Within r2SCAN, Sc2OSeF2 (#166) is found to have a computed lowest direct band-gap energy E_dir of 2.248 eV. Within HISS, Sn2CdI6 (#12) (under uniaxial strain of -0.5% in the [100] direction) is found to have a computed lowest direct band-gap energy E_dir of 2.752 eV. ZnMg2N2 (#139) was studied in rev-vdW-DF2, where its computed lowest direct band-gap energy E_dir equals 0.551 eV. Within HSE06, stannite Cu2HgSnSe4 (I-42m) (+1.5% uniaxial strain along [110]) is found to have a computed lowest direct band-gap energy E_dir of 0.279 eV. Measurements on unstrained Cu2HgSnSe4 (stannite, I-42m) find a band gap of 0.17 eV (300 K, direct).